Compound  Symmetry  System  Functional  Isotropic ¹³C hyperfine coupling constant [MHz]  ¹³C anisotropic hyperfine parameter b (A∥ = a + 2b) [MHz]  Voronoi atomic spin population ρ [electrons]  s contribution to the site's PAW-sphere spin magnetisation [electrons]  Integrated p spin density inside the atomic PAW sphere [electrons]
C  Fd-3m  In_C defect, charge +1, spin 1, about C3v symmetry, nucleus: C with 4 C at 1.50 to 1.57 Å, 1.5 Å from the atom with the most spin, mean of 6 alike  hybrid DFT (HSE06)  -6.28  1.54  0.017  -0.002  0.007
4H-SiC  P6_3mc  complex formed by a B-for-Si substitution and a vanadium-for-Si substitution, 4H polytype, charge -1, spin 1/2, on the hexagonal site of Si and the quasi-cubic site of Si, about C1 symmetry, nucleus: C with 3 Si at 1.87 to 1.88 Å and 1 V at 2.02 Å, 2.02 Å from the atom with the most spin  hybrid DFT (HSE06)  -19.9  0.82  -0.011  -0.003  -0.016